First-principles data

When ZnBeSe2 in Cm is calculated with r2SCAN (remark: signs depend on the cell's orientation), the piezoelectric stress coefficient (e31) is 0.05 C/m², the piezoelectric stress coefficient (e32) is -0.02 C/m², the piezoelectric stress coefficient (e33) is 0.01 C/m² and the piezoelectric stress coefficient (e35) is 0.01 C/m².
When ZnInAlSe4 in I-4 is calculated with r2SCAN and r2SCAN+rVV10, the highest polar longitudinal frequency is 401 cm-1.
We ran r2SCAN on CoMn2Ti2S8 in C2/m (600 K) and found that its median speed (heat carriers along the best direction) is 2.4 km/s and its median lifetime (heat carriers along the best direction) is 2.0 ps.
We ran r2SCAN + spin-orbit coupling on C12H10Br4Hg2N4 in P-1 (remark: The holes are so heavy that they may hop rather than move in bands, which the calculation assumes) and found that its undoped Seebeck coefficient with scattering by density of states (900 K) is -215 μV/K.
We ran r2SCAN on Sn4P3 in R-3m and found that its thermal pressure at 300 K (a) is 3.0 MPa/K, its thermal pressure at 300 K (b) is 3.0 MPa/K and its thermal pressure at 300 K (c) is 2.7 MPa/K.
We ran r2SCAN on IrGe in Pnma (600 K) and found that its cubic forces at classical thermal displacements percent of harmonic is 27, its four phonon percent of heat carrying phonons scattering is 10 and its tunnelling percent of conductivity is 8.
We ran r2SCAN+U on Ca5FeO6 in C2/m and found that its rms displacement at 298 K (O, a) is 0.077 Å, its rms displacement at 298 K (O, b) is 0.080 Å and its rms displacement at 298 K (O, c) is 0.077 Å.
When Ba2LaInS5 in Cmc21 (300 K) is calculated with r2SCAN+rVV10, the median speed (heat carriers along the best direction) is 1.3 km/s and the median lifetime (heat carriers along the best direction) is 5.2 ps.